Computed values

| Crystal | Symmetry | System | Method | Remark | ΔE_f [eV] |
|---|---|---|---|---|---|
| Y4AgSeS2 | #10 | neutral Ag_{Se}, 32-atom cell, from the pure elements | HSE06 | doubtful: it includes the strain energy of another functional's geometry | 3.58 |